DFT results

PBEsol predicts that Pd<sub>8</sub>AuIn<sub>2</sub>(001) surface in Immm (18.0 Å thin film) has a density of states within about 0.2 eV of the Fermi energy of 0.706 states/eV per atom. LDA predicts that BaRh<sub>2</sub>Zn<sub>2</sub> in I4/mmm has a density of states within about 0.2 eV of the Fermi energy of 0.433 states/eV per atom. PBEsol gives BeCu(110) surface in Pm-3m (15.1 Å thin film) a density of states within about 0.2 eV of the Fermi energy of 0.295 states/eV per atom. PBEsol gives Mg<sub>4</sub>La<sub>2</sub>PtAg(010) surface in Amm2 (8.8 Å thin film) a density of states within about 0.2 eV of the Fermi energy of 0.745 states/eV per atom. rev-vdW-DF2 gives SrCd2Ge2 in I4/mmm a density of states within about 0.2 eV of the Fermi energy of 0.403 states/eV per atom. PBEsol predicts that PdAuIn4 in P4/mmm has a density of states within about 0.2 eV of the Fermi energy of 0.341 states/eV per atom. r2SCAN gives Ni<sub>2</sub>AgAl<sub>3</sub>(11-20) surface in P3m1 (6.9 Å thin film) (remark: doubtful) a density of states within about 0.2 eV of the Fermi energy of 0.494 states/eV per atom. BEEF-vdW gives Zr<sub>2</sub>ZnAl in Amm2 a density of states within about 0.2 eV of the Fermi energy of 1.168 states/eV per atom and an average Fermi velocity of 2.863 10⁵ m/s. HSE06 gives the (100) surface of Fe2Co5Ge in Pbam (9.7 Å film) a density of states within about 0.2 eV of the Fermi energy of 0.288 states/eV per atom, a spin polarization around the Fermi energy of -10.62 % and a largest atomic spin magnetic moment of 3.354 μ_B. HSE06 predicts that SrRuGe<sub>3</sub>(100) surface in I4mm (6.6 Å thin film) has a density of states within about 0.2 eV of the Fermi energy of 0.418 states/eV per atom. r2SCAN gives CrRuIrGa(110) surface in F-43m (10.5 Å thin film) (remark: not the ground state) a density of states within about 0.2 eV of the Fermi energy of 0.417 states/eV per atom, a spin polarization around the Fermi energy of 23.74 % and a largest atomic spin magnetic moment of 2.964 μ_B. PBEsol predicts that CuGaGe(110) surface in F-43m (4.1 Å thin film) (remark: doubtful) has a density of states within about 0.2 eV of the Fermi energy of 0.451 states/eV per atom.